Simulation summary

In experiments on WS2 (R3m), the optical gap is 2.07 eV (3R). Within TPSS, 3R-tungsten(IV) sulfide is found to have a calculated band gap of 0.90 eV. IrPt2PdSi4 (Pm) (-1.5% uniaxial deformation along [010], cell otherwise fixed) was studied in PBEsol, where its calculated band gap equals 0.00 eV. Within HSE06, HfTi3O8 (Cm) ((001) plane strained biaxially by +3.6%) is found to have a calculated band gap of 3.47 eV. Measurements on SiO2 (phase not stated) at ambient pressure find a band gap of 9.0 eV (indirect). SiO2 (P41212) (at 5 GPa) was studied in HSE06@PBE, where its calculated band gap equals 7.68 eV. SnPtS4 (C2/m) was studied in LDA, where its calculated band gap equals 0.48 eV. Within optB88-vdW, Co2GaAl (P4/mmm) ((100) plane strained biaxially by +0.8%) is found to have a calculated band gap of 0.00 eV. Ca2N (R-3m) was studied in r2SCAN, where its calculated band gap equals 0.00 eV. Within r2SCAN, W2Ta2SeTe7 (Pm) is found to have a calculated band gap of 0.00 eV. Pb2TiSnO6 (Pmm2) ((010) plane strained biaxially by +0.5%) was studied in PBE, where its calculated band gap equals 1.85 eV. MgHgZn2O4 (P3m1) (applied [0001]–[1-100] shear of +2.25%) was studied in PBEsol (remark: doubtful: the gap is so narrow that the bands may be crossed or inverted), where its calculated band gap equals 0.04 eV. Experiment gives unstrained CsCl (CsCl type, Pm-3m) a band gap of 8.3 eV (mostly low-temperature values). Within B3PW91, α-caesium chloride (Pm-3m) ((111) plane strained biaxially by +0.75%) is found to have a calculated band gap of 7.07 eV. Within PBEsol, CsLiPb2Cl6 (P4/mmm) is found to have a calculated band gap of 2.07 eV.